Simulation summary

## VSn2S2Se4 [Cm], +1.5% biaxial strain in the (001) plane
PBE+D3(BJ) results
density of states within about 0.2 eV of the Fermi level: 0.531 states/eV per atom
spin polarisation near the Fermi level: 60.98 %
largest spin moment on one atom: 1.167 μB
energy relative to the unstrained cell: 3.149 meV/atom
mean in-plane stress, positive in tension: 1.496 GPa

## cubic NaMoN3 [Pm-3m]
DFT-PBEsol results
remark: doubtful
density of states within about 0.2 eV of the Fermi level: 0.611 states/eV per atom